Calculated properties

Calculations on the Pt-Ga compound Pt2Ga3 (P-3m1, no. 164) with r2SCAN, from the optical spectrum yield a Drude plasma frequency of 5.41 eV.
With r²SCAN, we obtain for LiCa3RuO6 (R-3c) a ΔEf of -2.52 eV per atom.
With r2SCAN+rVV10, we obtain for LaMg2InTe4 (R3m) a ΔEf of -1.06 eV per atom.
With r2SCAN+rVV10 with independent particles and HSE06's gap, where absorption reaches 1 per μm, we obtain for γ′-gallium selenide an absorption onset (α = 1 μm⁻¹) of 1.95 eV.
With r²SCAN, we obtain for NaAgO2 (Pnma) a volumetric mass density of 5.27 g/cm3, an energy relative to competing phases of 46 meV/atom and an atomisation energy per atom of 3.18 eV per atom.
Calculations on the yttrium aluminum telluride YAlTe3 (R3m, no. 160) (temperature: 300) with Boltzmann equation in PET-MAD, on a structure that the potential relaxed and DFT didn't yield a Tr(κL)/3 at 300 K (BTE, ML interatomic potential) of 6.50 W m⁻¹ K⁻¹, a κL along the highest-κL direction (BTE, MLIP, 300 K) of 9.14 W m⁻¹ K⁻¹, a lattice thermal conductivity along the least conductive direction at 300 K (BTE, machine-learned potential) of 1.20 W m⁻¹ K⁻¹, an anisotropy factor κ_lat(max)/κ_lat(min) at T = 300 K from the BTE with MLIP force constants of 7.62, an average isotopically pure lattice thermal conductivity at 300 K (BTE, machine-learning potential) of 6.75 W m⁻¹ K⁻¹ and an avg. phonon linewidth/frequency (300 K, BTE, ML potential) of 0.9 %.
Calculations on SiNCl (Pca2_1, no. 29) with HSE06 yield a calculated smallest valence-to-conduction band separation at the same k-point of 7.07 eV.
With r²SCAN, we obtain for Li4Sr3Si2N6 (C2/m) a calculated bandgap energy of 2.54 eV.
With r²SCAN, we obtain for zirconium nitride bromide (I-4m2, no. 119) an electronic dielectric constant of 5.24.
With an optimally tuned hybrid (PBE-based, with a spin-orbit correction), we obtain for SnB2O3F2 (P31m, no. 157) an offset of the lowest direct gap above the band gap, calculated with the optimally tuned hybrid of 0.21 eV.
With r²SCAN, we obtain for beryllium chromate (P3_121, no. 152) (temperature: 300) a maximum directional lattice thermal conductivity at 300 K from the Boltzmann transport equation with r2SCAN of 2.88 W m⁻¹ K⁻¹, a mean κ_lat at 300 K with no phonon–isotope scattering (r2SCAN phonon BTE) of 2.22 W m⁻¹ K⁻¹, a four-phonon scattering rate of heat-carrying phonons normalized to their total rate at 300 K (Boltzmann equation, r2SCAN functional) of 38 % and a Λ at κ_cum/κL = 0.5 (r2SCAN phonon BTE, 300 K) of 3.2 nm.
Calculations on the hafnium iron carbide HfFeC2 (Amm2, no. 38) with r²SCAN yield a shear modulus G of 109.3 GPa and a Young's modulus of 284 GPa.
Calculations on gallium oxide (P2_1, no. 4) with r²SCAN yield an energy relative to competing phases of 26 meV/atom.
Calculations on the calcium cobalt silicide CaCo2Si2 (I4/mmm, no. 139) with PBEsol yield an intrinsic (phonon-limited) resistivity along the easy transport direction at 300 K of 8.68 μΩ-cm, a ratio of the largest to the smallest principal resistivity of 1.63, a phonon-limited electrical resistivity at 77 K from the Ziman formula of 1.11 μΩ-cm, a phonon-limited temperature coefficient of resistivity α (300 K) of 0.404 % per K, a Drude relaxation time at 300 K of 25.0 fs and a Drude plasma frequency ωp from PBEsol of 4.09 eV.
With r2SCAN with independent particles and r2SCAN's gap, at long wavelengths, we obtain for the calcium iridium hydride Ca2IrH5 (I4mm, no. 107) a static birefringence Δn (IPA) of 0.453 and an index of refraction n(λ → ∞) at the independent-particle level of 2.51.
With r2SCAN, of the electrons alone, at long wavelengths, we obtain for LuScW2N6 (C2/c) a birefringence of 0.092 and a refractive index n of 2.668.